Simulation summary

| Compound | Space group | Theory | Volume [Å³/atom] |
|---|---|---|---|
| monoclinic CaInGaO4 | P2_1/c | HSE06 | 11 |